Simulation summary

* CH3OH* → CH3* + OH* on ruthenium(10-15) with a preadsorbed chd layer of 1.2 molecules per nm², 1.69 nm² cell, chd: 1,3-cyclohexadiene: rev-vdW-DF2 (remark: not checked against measurements) reaction energy (each species adsorbed separately) -1.22 eV
* the reaction CH3CH2I* → CH3CHI* + H* on Mo(110) precovered with 10.7 F per nm², 1.12 nm² cell: r2SCAN+rVV10//rev-vdW-DF2 (remark: not checked against measurements; the layer rearranges into a higher form than its reference, and a lower one may exist; an adsorbed state may be short-lived; the layer has a lower arrangement that the search missed) reaction energy (each species adsorbed separately) 0.02 eV
* reaction Al(hfac)(CH3)2* → Al(hfac)(CH3)* + CH3* on Rh(100), hfac: hexafluoroacetylacetonate: RPBE//rev-vdW-DF2 (remark: this method puts whole depositions too far uphill) reaction energy (each species adsorbed separately) -0.86 eV
* fluorinated rutile SnO2(110) (9.3 F/nm²), ligand transfer F* + AlCl2(CH3) → Cl* + AlFCl(CH3), which hands Cl to a top Sn atom (originally bonded to 5 O and 1 F), cell area 1.29 nm²: rev-vdW-DF2//r2SCAN+rVV10 (remark: not checked against measurements; sensitive to the slab's thickness; the product has a lower form) reaction energy (from the separated reactants to the separated products) 1.13 eV, desorption energy of the gaseous product 2.67 eV
* the reaction SiH3Cl* → SiH2Cl* + H* on Si-terminated C54-TiSi2(111) precovered with 3.7 N(CH3)2 per nm², 1.36 nm² cell: r2SCAN+rVV10//rev-vdW-DF2 (remark: not checked against measurements; an adsorbed state may be short-lived; it may split as it lands; the layer rearranges into a higher form than its reference, and a lower one may exist) reaction energy (each species adsorbed separately) -0.17 eV
* Si(111) whose top-layer Si atoms each carry one H, etch step (*Si)SiHF2 + H(g) → *Si• + SiH2F2(g) (H• breaking the last Si-Si back bond), cell area 1.15 nm²: rev-vdW-DF2//r2SCAN+rVV10 (remark: not checked against measurements) reaction energy (from the separated reactants to the separated products) -1.14 eV, reaction energy (from the separated reactants to the adsorbed products, before desorption) -1.33 eV, desorption energy of the gaseous product 0.20 eV
* clean (0001)-oriented surface of La2O3 in the hexagonal phase, etch step (*Br)3(*O)2(*OH)2La → the surface without it + LaBr3(g) (LaBr3 leaving; once the site has reacted with 3 HBr), cell area 1.20 nm²: HSE06-D3(BJ)//r2SCAN+rVV10 (remark: not checked against measurements; other bonds change too) reaction energy (to the separated products) 5.65 eV
* the reaction Mo(cyclo[CCHCHCHCHCH])(C6H6)* → Mo(C6H6)* + cyclo[CCHCHCHCHCH]* on Si-terminated Mo5Si3(110): rev-vdW-DF2 (remark: this method puts whole depositions too far uphill) reaction energy (each species adsorbed separately) -0.61 eV
* Hf2Si2O5N2 glass, reaction Hf-N + H2 → Hf-H + H-N of one molecule with one Hf-N bond, at a 2.22 Å scissile bond chosen as representative, where the attacked hafnium has 3 O and 4 N ligands and the leaving nitrogen binds 4 Hf, its other bonds at 94°, 112° and 113° to this one: rev-vdW-DF2 on r2SCAN+rVV10 geometries (remark: the same calculation in r2SCAN+rVV10 missed its lab check on reaction energies; a learned potential made the glass; other bonds change too; the search is unsure in glasses with a metal; the attacked bond doesn't fully break; includes a lasting rearrangement of the glass) reaction energy (from the free gas and the empty glass, negative if favourable) 1.63 eV
* amorphous SiOCN with 11% H (modelled as Si40O40N18C10H14), reaction Si-O + H2S → Si-SH + H-O of one molecule with one Si-O bond, at one 1.63 Å bond picked for a low transition state, with the attacked Si bonded to 4 O, and the leaving O to 2 Si at an angle of 144° to the bond: PBE0-D3(BJ) on r2SCAN+rVV10 geometries (remark: the same calculation in r2SCAN+rVV10 missed its lab check on reaction energies; the glass is a bond-switching model) reaction energy (from the free gas and the empty glass, negative if favourable) -0.03 eV
* the reaction SiHCl3* → SiHCl2* + Cl* on Co/Si-terminated CoSi(100) precovered with 3.2 Me-amd per nm², 1.56 nm² cell, Me-amd: N,N'-dimethylacetamidinate: rev-vdW-DF2 (remark: not checked against measurements; the layer rearranges into a lower form than its reference; the layer has a lower arrangement that the search missed) reaction energy (each species adsorbed separately) -0.53 eV
* elementary step SiHCl3* → SiHCl2* + Cl* on the Pt-precovered (17.7 per nm²) Si-terminated PtSi(011) surface, axes b < a < c, A = 1.58 nm²: r2SCAN+rVV10//rev-vdW-DF2 (remark: not checked against measurements; an adsorbed state may be short-lived; it may split as it lands) reaction energy (each species adsorbed separately) -0.95 eV
* the reaction (CH3)3CNH2* → (CH3)3CNH* + H* on Al-terminated Al3Ta(110) precovered with 17.2 Al per nm², 1.4 nm² cell: RPBE//rev-vdW-DF2 (remark: not checked against measurements) reaction energy (each species adsorbed separately) -0.07 eV
* the reaction Al(CH3)3* → Al(CH3)2* + CH3* on Al-terminated θ-CuAl2(001) precovered with 3.8 (Cp) per nm², 1.83 nm² cell: rev-vdW-DF2 (remark: this method puts whole depositions too far uphill; the surface itself rearranges; an adsorbed state may be short-lived; the search may have missed a lower arrangement of the layer) reaction energy (each species adsorbed separately) 1.03 eV
* Al(N(CH3)2)F* decomposition to Al(N(CH3)2)* + F* on the aluminum-terminated (100) surface of NiAl: r2SCAN+rVV10//rev-vdW-DF2 (remark: this method puts whole depositions too far uphill) reaction energy (each species adsorbed separately) -0.03 eV
* the reaction CH3CH2CH2* → CH3CH2CH* + H* on Al-terminated D023-ZrAl3(110): optB88-vdW//rev-vdW-DF2 (remark: not checked against measurements) reaction energy (each species adsorbed separately) -0.14 eV
* 3C-SiC(001)-2×1 with H on all other surface sites, reaction CH3* → CH2* + H* (decomposition of an adsorbed fragment; the group's H moves to a surface Si atom that is bonded to its site) at the two atoms of one dimer (Si-CH3 and bare Si), surface supercell of 1.52 nm²: r2SCAN+rVV10 (remark: not checked against measurements) reaction energy 0.55 eV
* reaction HfH(cyclo[CCHCHCHCH])(Cp)* → Hf(cyclo[CCHCHCHCH])(Cp)* + H* on Hf/N-terminated HfN(100): r2SCAN+rVV10//rev-vdW-DF2 (remark: this method puts whole depositions too far uphill) reaction energy (each species adsorbed separately) 0.66 eV
* hydroxylated m-ZrO2(001) with 7.5 bridging OH per nm², reaction O-H* + O-Ta(NMe2)4* → (O)2Ta(NMe2)3* + HNMe2 (later ligand exchange; following O-H* + Ta(NMe2)5 → O-Ta(NMe2)4* + HNMe2; the grafted Ta is bonded to two O of the surface), simulation cell of area 1.07 nm²: rev-vdW-DF2//r2SCAN+rVV10 (remark: not checked against measurements; other bonds change too) reaction energy (to the separated products) -0.02 eV, desorption energy of the gaseous product 0.53 eV
* diamond(111) otherwise covered with H, reaction NH2* → NH* + H* (decomposition of an adsorbed fragment; the group's H moves to a surface C atom that is two bonds from its site) at two neighbouring top atoms (C-NH2 and bare C), simulation cell of area 0.88 nm²: HSE06-D3(BJ)//r2SCAN+rVV10 (remark: not checked against measurements) reaction energy 0.05 eV
* reaction CH2NH2* → CH2* + NH2* on Al/Cu-terminated η2-CuAl(001) (axes b < c < a): rev-vdW-DF2 (remark: not checked against measurements) reaction energy (each species adsorbed separately) -0.39 eV
* reaction Ti(NH2)Cp2* → TiCp2* + NH2* on N/Ti-terminated TiN(100): rev-vdW-DF2 (remark: this method puts whole depositions too far uphill) reaction energy (each species adsorbed separately) 1.34 eV
* otherwise bare Ge(001)-(2×1), reaction F* + H* → HF(g) (recombinative desorption) at neighbouring atoms of two dimers in one row (Ge-F and Ge-H), surface supercell of 2.56 nm²: r2SCAN+rVV10 (remark: not checked against measurements) reaction energy (to the separated products) 1.40 eV, reaction energy (to the adsorbed products, before desorption) 1.26 eV, desorption energy of the gaseous product 0.14 eV
* bond scission of adsorbed Pt(CH2CHCH2) that gives Pt(CH2CCH2)* and H* on platinum (111): RPBE//rev-vdW-DF2 (remark: this method puts whole depositions too far uphill) reaction energy (each species adsorbed separately) 0.52 eV
* SiFCH3(ads) → CH3(ads) + SiF(ads) on mixed-terminated (Si/Ti) Ti5Si3(0001): r2SCAN+rVV10//rev-vdW-DF2 (remark: not checked against measurements; run without spin, with rev-vdW-DF2's change with spin added; the program warned about an electronic state) reaction energy (each species adsorbed separately) -0.23 eV
* Al(CH3)F(ads) → AlF(ads) + CH3(ads) on mixed-terminated (Al/Ru) RuAl(110): RPBE//rev-vdW-DF2 (remark: this method puts whole depositions too far uphill) reaction energy (each species adsorbed separately) -0.10 eV
* reaction Sc(MeCp)3* + H* → Sc(MeCp)2* + MeCpH* on Sc/Si-terminated ScSi(010) (axes c < a < b), MeCpH: 1-methylcyclopentadiene: optB88-vdW//rev-vdW-DF2 (remark: this method puts whole depositions too far uphill; an adsorbed state has a lower form, perhaps behind a barrier) reaction energy (each species adsorbed separately) -0.30 eV
* unpassivated Si0.5Ge0.5(100), p(2×2) buckled-dimer reconstruction, etch step (*Ge)2(*SiCl)GeCl → the surface without it + GeCl2(g) (GeCl2 leaving, with its neighbour's Cl; once the site has reacted with 1 Cl2), in-plane cell area of 1.22 nm²: r2SCAN+rVV10 (remark: this method missed its lab check on desorption; for the first to leave a perfect terrace; one random arrangement of the alloy) reaction energy (to the separated products) 4.72 eV
* amorphous Si2N2O with 1.7 NH2, 3.4 OH and 3.4 NH per nm², etch step (*O)SiF3 + HF(g) + HF(g) → *OH + HF(g) + SiF4(g) (HF breaking the last Si-O back bond, with a second HF as the proton's relay; once the site has reacted with 2 HF; the site also has a dative bond to *NH2), at the Si that starts bonded to F at 1.64, F at 1.64, F at 1.67, N at 1.75 and O at 1.77 Å, whose 1.77 Å bond breaks, 1.18 nm² cell: r2SCAN+rVV10 (remark: not checked against measurements; one patch of a glass that a learned potential made; one site of one small amorphous model; the reference surface relaxed to a lower form; the surface is metastable, as it has a lower form) reaction energy (from the separated reactants to the separated products, at the best site found) -0.41 eV
* clean (110) surface of InAs, etch step (*As)2(*AsF)InF → the surface without it + InF(g) (InF leaving; once the site has reacted with 1 F2), cell area 1.57 nm²: rev-vdW-DF2//r2SCAN+rVV10 (remark: not checked against measurements; it's only for a move to another site) reaction energy (to the adsorbed products, before desorption) 0.30 eV
* decomposition of surface-bound CO2 to surface-bound CO and O on Ir(211) already carrying 5.5 O adatoms per nm², A = 1.09 nm²: RPBE//rev-vdW-DF2 (remark: not checked against measurements) reaction energy (each species adsorbed separately) 0.00 eV
* dissociation step Si3H8(a) → SiH3SiH2(a) + SiH3(a) on the Si-terminated Mo3Si(110) slab with extra Si preadsorbed at an areal density of 8.9 nm⁻², A = 1.35 nm²: r2SCAN+rVV10//rev-vdW-DF2 (remark: not checked against measurements) reaction energy (each species adsorbed separately) -1.49 eV